DFT results

When Si on Ga's site with added H near the interface of Al2O3 on cation-terminated In0.5Ga0.5As(001) (3.7 Å into the In0.5Ga0.5As from interface 1, the upper cation-terminated (001) face of In0.5Ga0.5As against Al2O3) is calculated with TASK (remark: one site in one model; one charge is only metastable; the same calculation in HSE06 missed its lab check), the transition level above valence band of In0.5Ga0.5As (+1/0) is -0.36 eV.

When V_P close to the coherent In0.5Ga0.5As/InP(001) heterointerface, In0.5Ga0.5As strained to InP (2.3 Å into the InP from interface 1, site bonded to 4 In) is calculated with HISS (remark: one site in one model; the same calculation in HSE06 missed its lab check), the transition level above valence band of In0.5Ga0.5As (+1/-1) is 0.82 eV.